Computed values

| crystal | case | method | result |
|---|---|---|---|
| wurtzite ZnO with Mg on 16.7% of the cation sites | (0001) film at -2% biaxial strain, one quasi-random Zn40Mg8O48 cell, uniform polarization reversal through the layered hexagonal structure | PBEsol | spontaneous polarization (half the charge switched along c) 92.9 μC/cm² |
| wurtzite AlN with Sc on 8.33% of the cation sites | (0001) film at -2% biaxial strain, one quasi-random Al44Sc4N48 cell, uniform polarization reversal through the layered hexagonal structure | LDA | spontaneous polarization (half the charge switched along c) 141.1 μC/cm² |
| wurtzite Al0.75Sc0.25N with Y on 16.7% of the cation sites | (0001) film at +1% biaxial strain, one quasi-random Al28Sc12Y8N48 cell, uniform polarization reversal through the layered hexagonal structure | r2SCAN+rVV10 | spontaneous polarization (half the charge switched along c) 93.1 μC/cm²; mean travel of the anions relative to the cations 0.940 Å; effective charge of an anion over its travel -3.06 e |
| hexagonal wurtzite GaN with compensating cation and N vacancies at sublattice site fractions of 4.17% and 4.17% respectively | Ga₄₆N₄₆ cell relaxed to zero stress, spatially uniform P reversal passing through the layered hexagonal configuration | r2SCAN | spontaneous polarization (half the charge switched along c) 121.2 μC/cm² |
| boron-doped wurtzite Al₀.₇₅Sc₀.₂₅N (8.33% of cation sites) | (0001)-oriented film at +2% epitaxial strain, biaxial, one Al₃₂Sc₁₂B₄N₄₈ special quasirandom structure, uniform switching through the hexagonal layered (h-BN-type) phase | r2SCAN | spontaneous polarization (half the charge switched along c) 110.7 μC/cm² |
| wurtzite AlN with B on 4.17% of the cation sites | (0001) film at -1% biaxial strain, one quasi-random Al46B2N48 cell, uniform polarization reversal through the layered hexagonal structure | r2SCAN+rVV10 | spontaneous polarization (half the charge switched along c) 141.9 μC/cm²; mean travel of the anions relative to the cations 1.204 Å; effective charge of an anion over its travel -2.95 e |
| wurtzite AlN with Sc on 50% of the cation sites | (0001) film at +1% biaxial strain, one quasi-random Al24Sc24N48 cell, uniform polarization reversal through the layered hexagonal structure | r2SCAN | spontaneous polarization (half the charge switched along c) 74.1 μC/cm² |
| magnesium-doped wurtzite ZnO (8.33% of cation sites) | zero stress, one Zn₄₄Mg₄O₄₈ SQS supercell, coherent switching path through the planar layered-hexagonal structure | r2SCAN | spontaneous polarization (half the charge switched along c) 84.3 μC/cm² |
| wurtzite AlN with Y on 16.7% of the cation sites | (0001) film at -1% biaxial strain, one quasi-random Al40Y8N48 cell, uniform polarization reversal through the layered hexagonal structure | PBEsol | spontaneous polarization (half the charge switched along c) 124.6 μC/cm² |
| gallium-doped wurtzite Al₀.₈₃Sc₀.₁₇N (50% of cation sites) | zero stress, one Ga₂₄Al₁₆Sc₈N₄₈ SQS supercell, coherent switching path through the planar layered-hexagonal structure | PBEsol | spontaneous polarization (half the charge switched along c) 126.0 μC/cm² |
| boron-doped wurtzite Al₀.₆₇Sc₀.₃₃N (8.33% of cation sites) | (0001)-oriented film at -3% epitaxial strain, biaxial, one Al₂₈Sc₁₆B₄N₄₈ special quasirandom structure, uniform switching through the hexagonal layered (h-BN-type) phase | r2SCAN+rVV10 | spontaneous polarization (half the charge switched along c) 118.4 μC/cm²; mean travel of the anions relative to the cations 1.105 Å; effective charge of an anion over its travel -2.92 e |
| gadolinium-doped wurtzite AlN (16.7% of cation sites) | (0001)-oriented film at +1% epitaxial strain, biaxial, one Al₄₀Gd₈N₄₈ special quasirandom structure, uniform switching through the hexagonal layered (h-BN-type) phase | r2SCAN+rVV10 | spontaneous polarization (half the charge switched along c) 116.4 μC/cm²; mean travel of the anions relative to the cations 1.127 Å; effective charge of an anion over its travel -3.00 e |
| gallium-doped wurtzite AlN (33.3% of cation sites) | zero stress, one Al₃₂Ga₁₆N₄₈ SQS supercell, coherent switching path through the planar layered-hexagonal structure | r2SCAN | spontaneous polarization (half the charge switched along c) 135.2 μC/cm² |
| boron-doped wurtzite Ga₀.₇₅Sc₀.₂₅N (12.5% of cation sites) | zero stress, one Ga₃₀Sc₁₂B₆N₄₈ SQS supercell, coherent switching path through the planar layered-hexagonal structure | r2SCAN | spontaneous polarization (half the charge switched along c) 122.4 μC/cm² |
| gadolinium-doped wurtzite AlN (16.7% of cation sites) | zero stress, one Al₄₀Gd₈N₄₈ SQS supercell, coherent switching path through the planar layered-hexagonal structure | LDA | spontaneous polarization (half the charge switched along c) 121.9 μC/cm² |
| boron-doped wurtzite AlN (8.33% of cation sites) | zero stress, one Al₄₄B₄N₄₈ SQS supercell, coherent switching path through the planar layered-hexagonal structure | LDA | spontaneous polarization (half the charge switched along c) 139.9 μC/cm² |
| gadolinium-doped wurtzite GaN (8.33% of cation sites) | (0001)-oriented film at +2% epitaxial strain, biaxial, one Ga₄₄Gd₄N₄₈ special quasirandom structure, uniform switching through the hexagonal layered (h-BN-type) phase | PBEsol | spontaneous polarization (half the charge switched along c) 118.9 μC/cm² |
| wurtzite GaN with Y on 8.33% of the cation sites | (0001) film at -3% biaxial strain, one quasi-random Ga44Y4N48 cell, uniform polarization reversal through the layered hexagonal structure | r2SCAN | spontaneous polarization (half the charge switched along c) 140.0 μC/cm² |
| scandium-doped wurtzite GaN (8.33% of cation sites) | (0001)-oriented film at +2% epitaxial strain, biaxial, one Ga₄₄Sc₄N₄₈ special quasirandom structure, uniform switching through the hexagonal layered (h-BN-type) phase | r2SCAN | spontaneous polarization (half the charge switched along c) 122.1 μC/cm² |
| scandium-doped wurtzite GaN (25% of cation sites) | (0001)-oriented film at +2% epitaxial strain, biaxial, one Ga₃₆Sc₁₂N₄₈ special quasirandom structure, uniform switching through the hexagonal layered (h-BN-type) phase | LDA | spontaneous polarization (half the charge switched along c) 113.3 μC/cm² |
| wurtzite AlN doped with Zn on 6.25% of cation sites and charge-compensated by vacancies on 2.08% of the N sites | zero stress, one Al₄₅Zn₃N₄₇ SQS supercell, coherent switching path through the planar layered-hexagonal structure | PBEsol | spontaneous polarization (half the charge switched along c) 127.7 μC/cm² |
| w-GaN:(Mg,O) with Mg substituting 4.17% of cations and O substituting 4.17% of anions | zero stress, one Ga₄₆Mg₂N₄₆O₂ SQS supercell, coherent switching path through the planar layered-hexagonal structure | r2SCAN | spontaneous polarization (half the charge switched along c) 130.3 μC/cm² |
| columnar-ordered Sc-substituted wurtzite GaN (Sc on 33.3% of cation sites, filled columns parallel to the c axis) | Ga₃₂Sc₁₆N₄₈ cell relaxed to zero stress, spatially uniform P reversal passing through the layered hexagonal configuration | PBEsol | spontaneous polarization (half the charge switched along c) 116.6 μC/cm² |
| magnesium-doped wurtzite ZnO (66.7% of cation sites) | (0001)-oriented film at -1% epitaxial strain, biaxial, one Mg₃₂Zn₁₆O₄₈ special quasirandom structure, uniform switching through the hexagonal layered (h-BN-type) phase | r2SCAN | spontaneous polarization (half the charge switched along c) 83.1 μC/cm² |